Compound	Symmetry	Case	Method	Result	experiment
orthorhombic NiCoZr2	Amm2	-	DFT-r2SCAN	density 7.60 g/cm³; energy above competing phases 49 meV/atom; cohesive energy 5.51 eV/atom; states at Fermi level 0.79 per eV per atom	-
cubic Ra3SbO	Pm-3m	-	r2SCAN+rVV10	density 7.92 g/cm³; energy above competing phases 88 meV/atom; cohesive energy 3.72 eV/atom; states at Fermi level 0.50 per eV per atom	-
hexagonal SnHgSr	P6_3/mmc	-	r2SCAN+rVV10	density 7.51 g/cm³; energy above competing phases 20 meV/atom; cohesive energy 2.70 eV/atom; states at Fermi level 0.08 per eV per atom	-
monoclinic Sc2CaTe4	C2/m	-	DFT-r2SCAN	density 4.75 g/cm³; energy above competing phases 4 meV/atom; cohesive energy 4.32 eV/atom	-
chalcopyrite silver gallium telluride	-	-	r2SCAN+rVV10	density 5.95 g/cm³; energy above competing phases -27 meV/atom; cohesive energy 3.09 eV/atom	density = 6.05 g/cm³ (chalcopyrite, X-ray), cohesive energy = 2.81 eV per atom (mass spectrometry)
half-Heusler MgAuSn	F-43m	-	DFT-r2SCAN	density 8.47 g/cm³; energy above competing phases -61 meV/atom; cohesive energy 3.25 eV/atom; states at Fermi level 0.33 per eV per atom	-
rhombohedral Cr3ScMg2S8	R-3m	-	r2SCAN+rVV10	density 3.10 g/cm³; energy above competing phases 21 meV/atom; cohesive energy 4.56 eV/atom	-
rhombohedral Zr2AsSe	R3m	-	DFT-r2SCAN	density 6.83 g/cm³; energy above competing phases 117 meV/atom; cohesive energy 5.52 eV/atom; states at Fermi level 0.69 per eV per atom	-
SrZnBi2	I4/mmm	-	DFT-r2SCAN	density 7.90 g/cm³; energy above competing phases 14 meV/atom; cohesive energy 2.48 eV/atom; states at Fermi level 0.17 per eV per atom	-
monoclinic In3AsS3	Cm	-	r2SCAN+rVV10	density 4.47 g/cm³; energy above competing phases 73 meV/atom; cohesive energy 3.47 eV/atom	-
BaSn3	P63/mmc	-	DFT-r2SCAN	density 6.30 g/cm³; energy above competing phases 30 meV/atom; states at Fermi level 0.40 per eV per atom	-
monoclinic NbAlCa2O6	P2_1/c	-	DFT-r2SCAN	density 4.44 g/cm³; energy above competing phases -26 meV/atom; cohesive energy 6.41 eV/atom	-
rhombohedral Nd3PS3	R3c	no spin	DFT-r2SCAN	density 5.77 g/cm³	-
orthorhombic SnV3	Cmcm	-	DFT-PBEsol	density 7.53 g/cm³; energy above competing phases 43 meV/atom; states at Fermi level 0.92 per eV per atom	-
rhombohedral Ga2Mg3S6	R3	-	r2SCAN+rVV10	density 2.69 g/cm³; energy above competing phases 73 meV/atom; cohesive energy 3.96 eV/atom	-
orthorhombic Al5Zn5Sr2	Pmmm	-	DFT-r2SCAN	density 4.57 g/cm³; energy above competing phases 49 meV/atom; cohesive energy 2.65 eV/atom; states at Fermi level 0.35 per eV per atom	-
delafossite copper aluminum oxide	R-3m	-	DFT-r2SCAN	density 5.14 g/cm³; energy above competing phases -27 meV/atom; cohesive energy 5.58 eV/atom	density = 5.06 g/cm³ (delafossite)
spinel cadmium thioaluminate	-	-	DFT-r2SCAN	density 3.58 g/cm³; energy above competing phases 23 meV/atom; cohesive energy 4.01 eV/atom	density = 3.65 g/cm³ (spinel, metastable high-pressure phase, X-ray density)
In2SbP	I-42d	-	DFT-r2SCAN	density 5.28 g/cm³; energy above competing phases 26 meV/atom; cohesive energy 2.97 eV/atom	-
orthorhombic MnZrSi	Pnma	-	r2SCAN+rVV10	density 5.99 g/cm³; energy above competing phases -79 meV/atom; cohesive energy 5.54 eV/atom; states at Fermi level 0.24 per eV per atom	-
tetragonal AlAg2Pd2	I4/mmm	-	DFT-r2SCAN	density 9.76 g/cm³; energy above competing phases -1 meV/atom; cohesive energy 4.00 eV/atom; states at Fermi level 0.23 per eV per atom	-
tetragonal Bi2Sn2Hg	I4/mmm	-	r2SCAN+rVV10	density 8.14 g/cm³; energy above competing phases 166 meV/atom; cohesive energy 2.39 eV/atom; states at Fermi level 0.34 per eV per atom	-
Cu2InBS4	I-4	-	DFT-r2SCAN	density 4.53 g/cm³; energy above competing phases 27 meV/atom; cohesive energy 4.04 eV/atom	-
hexagonal mercury sulfide (HgS)	P6_3mc	-	DFT-r2SCAN	density 7.42 g/cm³; energy above competing phases 31 meV/atom; cohesive energy 1.92 eV/atom	HgS (phase not stated): cohesive energy = 2.04 eV per atom (298 K); HgS (α (cinnabar), P3121): density = 8.187 g/cm³